tetragonal Ga$_{5}$Co (I4/mcm), substitutional Cd impurity at the Ga site (2-fold site), 1 in 20
functional: r²SCAN+rVV10+SOC
electronic density of states near the Fermi level (within about 0.4 eV): 0.405 states/eV per atom

orthorhombic Ag$_{2}$H$_{2}$F$_{5}$ (Immm)
functional: DFT (LDA)
electronic density of states near the Fermi level (within about 0.2 eV): 0.545 states/eV per atom